Computed values

PBEsol+D3(BJ) gives α-quartz silicon dioxide (space group P3_221) (remark: doubtful: it includes the strain energy of another functional's geometry) a total-energy difference E − E_P6222 of -12.37 meV per atom.
DFT-r2SCAN predicts that alpha-molybdenum disilicide (remark: doubtful: it includes the strain energy of another functional's geometry) has a total-energy difference E − E_P6222 of -35.35 meV per atom.
DFT-r2SCAN gives WSi2 (space group Fm-3m) (remark: doubtful: it includes the strain energy of another functional's geometry) a total-energy difference E − E_P6222 of 834.0 meV per atom.
DFT-PBE gives rutile SnO2 (space group P42/mnm) (remark: doubtful: it includes the strain energy of another functional's geometry) a total-energy difference E − E_P6222 of -376.4 meV per atom.
DFT-r2SCAN predicts that CdF2 (space group P42/mnm) has a total-energy difference E − E_P6222 of -303.2 meV per atom.
PBE+D3(BJ) predicts that rutile germanium oxide has a total-energy difference E − E_P6222 of -145.5 meV per atom.
DFT-r2SCAN predicts that silicon diselenide (SiSe2) (space group P4_2/mnm) has a total-energy difference E − E_P6222 of 128.2 meV per atom.
PBE+D3(BJ) gives lutetium orthophosphate (LuPO4) (space group P6_422) (remark: doubtful: it includes the strain energy of another functional's geometry) a total-energy difference E − E_P6222 of -0.02 meV per atom.